Q: What does LAK give for monoclinic AlPb5S2Se2Te2 [Cm] (far pair) (remark: doubtful: it includes the strain energy of another functional's geometry)?
A: The pair interaction energy (negative = attractive) is 0.239 eV.

Task: estimate the PET-OMAD-S (machine-learned potential) result for Mg2Cd4Zn4TeS9 [R3m] (middle pair) (remark: doubtful: the cells may differ in a second way, such as a distortion that only some of them made, so their differences needn't come from the stated change).
Answer: pair interaction energy (negative = attractive) -0.969 eV

Task: estimate the PBE+D3(BJ) result for rhombohedral Sn9Se16Cl2 [R3m] (far pair) (remark: doubtful).
Answer: pair interaction energy (negative = attractive) -0.037 eV

Task: estimate the DFT-PBEsol result for monoclinic Ge9Si11P [Cm] (close pair) (remark: doubtful).
Answer: pair interaction energy (negative = attractive) 0.263 eV

Q: What does PET-MAD-S 1.6 (machine-learned potential) give for tetragonal ordered LiI0.875Br0.125 [I4/mmm] (far pair)?
A: The pair interaction energy (negative = attractive) is 0.016 eV.

Task: estimate the MACE-MPA-0 (machine-learned potential) result for trigonal Zr2Mo2S7Br [P3m1] (middle pair) (remark: doubtful: it includes the strain energy of another functional's geometry).
Answer: pair interaction energy (negative = attractive) 1.018 eV

Task: estimate the PW91 result for monoclinic Sc9Al6C2N13 [Cm] (close pair) (remark: doubtful: it includes the strain energy of another functional's geometry).
Answer: pair interaction energy (negative = attractive) -0.755 eV

Q: What does PET-OMAD-S+D3(BJ) (machine-learned potential) give for GaAl6SiAs8 [Pmm2] (far pair)?
A: The pair interaction energy (negative = attractive) is 0.484 eV.

Task: estimate the rSCAN result for trigonal In3Al5GaN9 [P3] (far pair) (remark: doubtful: it includes the strain energy of another functional's geometry).
Answer: pair interaction energy (negative = attractive) 0.019 eV

Task: estimate the MACE-MPA-0 (machine-learned potential) result for triclinic Ge3Si8P [P1] (middle pair) (remark: doubtful: the cells may differ in a second way, such as a distortion that only some of them made, so their differences needn't come from the stated change).
Answer: pair interaction energy (negative = attractive) -0.047 eV

Q: What does DFT (r2SCAN) give for orthorhombic Y7TiN8 [Fmm2] (close pair) (remark: doubtful)?
A: The pair interaction energy (negative = attractive) is -0.020 eV.

Q: What does r²SCAN+D3(BJ) give for triclinic Si6ON7 [P1] (close pair) (remark: doubtful: it includes the strain energy of another functional's geometry)?
A: The pair interaction energy (negative = attractive) is -1.548 eV.

Task: estimate the DFT (LDA) result for rhombohedral Si9C8N [R3m] (far pair).
Answer: pair interaction energy (negative = attractive) -0.008 eV

Q: What does rev-vdW-DF2 give for triclinic Te8I [P1] (close pair)?
A: The pair interaction energy (negative = attractive) is -0.513 eV.

Task: estimate the r²SCAN+SOC result for monoclinic ordered Hg4.5Zn4.5PS8 [Cm] (far pair) (remark: doubtful: it includes the strain energy of another functional's geometry).
Answer: pair interaction energy (negative = attractive) 0.090 eV

Task: estimate the MACE-MPA-0+D3(BJ) (machine-learned potential) result for orthorhombic Al8As2PN5 [C222] (far pair) (remark: doubtful: it relaxed to a cell whose proportions differ from the given one's by over 8%).
Answer: pair interaction energy (negative = attractive) 1.406 eV

Task: estimate the DFT-PBE result for Mg3Ni18Pt2B6 [Fmm2] (middle pair) (remark: doubtful: it includes the strain energy of another functional's geometry).
Answer: pair interaction energy (negative = attractive) -0.066 eV

Task: estimate the GFN1-xTB (tight binding) result for Si9C8As [R3m] (far pair).
Answer: pair interaction energy (negative = attractive) -0.510 eV

Q: What does DFT (r2SCAN) give for triclinic Ge3Si12P [P1] (middle pair) (remark: doubtful)?
A: The pair interaction energy (negative = attractive) is -0.003 eV.

Q: What does DFT-PBEsol give for Ge11AsSi4 [Cm] (close pair) (remark: doubtful)?
A: The pair interaction energy (negative = attractive) is 0.020 eV.

Task: estimate the GFN1-xTB (tight binding) result for triclinic BiSi15 [P1] (far pair).
Answer: pair interaction energy (negative = attractive) 0.107 eV

Q: What does SCAN give for hexagonal Sr3In6PbAs5 [P-62m] (middle pair) (remark: doubtful: it includes the strain energy of another functional's geometry)?
A: The pair interaction energy (negative = attractive) is -0.224 eV.

Task: estimate the PW91 result for tetragonal GaSn7Ge8 [P-4m2] (far pair) (remark: doubtful: it includes the strain energy of another functional's geometry).
Answer: pair interaction energy (negative = attractive) 0.267 eV

Task: estimate the DFT-PBEsol result for Si7Sb [Amm2] (middle pair).
Answer: pair interaction energy (negative = attractive) 0.200 eV